PET-OMat-S (machine-learned potential) predicts that Cu<sub>Pd</sub> in Pd (No. 225) (site fraction 1/27) has a substitution energy of -0.3 eV. GGA-PBEsol gives Sb substituting for Pt in PtCuAsS2 (Cmc21) (1 in 6) a substitution energy of 2.1 eV. SevenNet-l3i5 (machine-learned potential) predicts that Ge<sub>B</sub> in calcite-type BGaO<sub>3</sub> (No. 167) (site fraction 1/8) has a substitution energy of 4.2 eV. GGA-PBE gives C substituting for N (site 2 of 2) in MoN (P31c) (1 in 16) (remark: doubtful: it includes the strain energy of another functional's geometry) a substitution energy of 1.2 eV. LDA gives Zr<sub>V</sub> in rock salt CV (site fraction 1/16) (remark: doubtful: it includes the strain energy of another functional's geometry) a substitution energy of 0.4 eV. GGA-PBE gives Te<sub>As</sub> in Al<sub>2</sub>AsIn<sub>2</sub>P<sub>3</sub> (No. 6) (site fraction 1/4) (remark: doubtful: it includes the strain energy of another functional's geometry) a substitution energy of 1.0 eV. LDA predicts that Bi<sub>Se</sub> in ScSe<sub>2</sub>Te<sub>2</sub>V (No. 187) (site fraction 1/8) (remark: doubtful: it includes the strain energy of another functional's geometry) has a substitution energy of 1.6 eV. MACE-MPA-0 (machine-learned potential) predicts that Hg<sub>Ga</sub> (site 1 of 2) in AlGa<sub>2</sub>In<sub>3</sub>N<sub>6</sub> (No. 8) (site fraction 1/6) has a substitution energy of 3.9 eV. PET-OMAD-S (machine-learned potential) predicts that Ti substituting for Hf in Hf2CO (R-3m) (1 in 14) has a substitution energy of 0.0 eV. PET-MAD-S 1.6 (machine-learned potential) predicts that Ba<sub>Sr</sub> in O<sub>6</sub>RuSr<sub>2</sub>Ti (No. 123) (site fraction 1/8) has a substitution energy of 0.2 eV. GGA-PBEsol gives Ga<sub>Zn</sub> in H<sub>3</sub>Li<sub>4</sub>N<sub>3</sub>Zn (No. 44) (site fraction 1/4) (remark: doubtful: it includes the strain energy of another functional's geometry) a substitution energy of 1.2 eV. SCAN predicts that Si<sub>Sb</sub> in AlAsGaSb (No. 160) (site fraction 1/7) (remark: doubtful: it includes the strain energy of another functional's geometry) has a substitution energy of 0.7 eV.